Simulation summary

Q: What does RPBE//r2SCAN+rVV10 give for the reaction AsH3(g) → AsH2* + H* (dissociative adsorption) at the two atoms of one dimer (bare Ge and bare Ge) on otherwise H-covered Ge(001)-2×1 (2.56 nm² cell) (remark: r2SCAN+rVV10 missed its lab check on barriers)?
A: The activation barrier from the adsorbed state is 0.67 eV, the transition-state energy relative to the separated reactants is 0.45 eV and the activation energy of the reverse reaction is 1.64 eV.

Task: estimate the ωB97X-D3(BJ) result for the product complex of the gas-phase protolysis Rh(acac)(cod) + HCl → Rh(cod)Cl + Hacac (singlet; Hacac: acetylacetone (enol), acac: acetylacetonate, cod: 1,5-cyclooctadiene).
Answer: molar entropy at 298 K and 1 bar referenced to the isolated reactants -132.7 J/(mol K) and sum of Hirshfeld atomic charges Σq over the fragment from reactant 1 0.25 e